Simulation summary

## MoF5* + B* → MoF4* + BF* on Mo(110) (23.2 B/nm² precoverage), slab area 1.12 × 10⁻¹⁴ cm² per cell
harmonic transition-state theory on rev-vdW-DF2 results
remark: this method missed its lab check on clean surfaces' barriers; an adsorbed state may be short-lived; a ligand has nearly left the adsorbed molecule; the barrier may be too high, as the path starts above the reactants' lowest state; only an estimate, as no saddle converged
log10 of the reverse rate coefficient in s⁻¹ per surface site at 300 °C, for unit coverages of the reacting species: -11.1

## the reaction Ru(acac)2(CO)2* → Ru(CH3C(O)CHC(CH2)O)(acac)(CO)2* + H* on Ru(0001) precovered with 15.7 Si per nm², 1.59 nm² cell, acac: acetylacetonate
harmonic transition-state theory on r²SCAN+rVV10//rev-vdW-DF2 results
remark: the same calculation in rev-vdW-DF2 missed its lab check on clean surfaces' barriers; an adsorbed state may be short-lived; the search may have missed a lower arrangement of the layer; the barrier may be too low, as DFT didn't follow the whole path
log10 of the reverse rate coefficient in s⁻¹ per surface site at 300 °C, for unit coverages of the reacting species: -16.2

## the reaction SiClCH3* → SiCH3* + Cl* on Si-terminated tetragonal MoSi2(112)
harmonic transition-state theory on rev-vdW-DF2 results
remark: this method missed its lab check on barriers; the surface itself rearranges
log10 of the reverse rate coefficient in s⁻¹ per surface site at 300 °C, for unit coverages of the reacting species: 6.9